First-principles data

- Co$_2$NbSe$_2$ in Pnma, #62: r²SCAN+rVV10 formation energy per atom -0.45 eV/atom
- CaAs$_2$P in P$\bar{1}$, #2: the study of doping limits (r²SCAN, against HSE06's band edges) n-type doping limit below the CBM -0.56 eV, p-type doping limit relative to the valence band maximum -1.00 eV
- B2 iron monosilicide: DFT-PBEsol magnetization M 0.00 μ_B/atom; vs measured: FeSi (phase not stated): saturation moment per atom 0.1 μB (5 K, disordered alloy, per Fe atom, magnetisation measurements)
- Li$_2$CaAg in Pnna, #52, (111) slab: DFT (r2SCAN) E$_{surf}$ 0.56 J/m²